Computed values

Task: estimate the rev-vdW-DF2 result for AlF3_ads on rhodium (111).
Answer: adsorption-induced change in zero-point energy 0.01 eV, net charge of the adsorbed species by Bader analysis -0.06 e, ΔΦ_ads at an area of 1.01 nm² per adsorbate 0.80 eV and highest harmonic vibrational frequency of the adsorbate 829 cm-1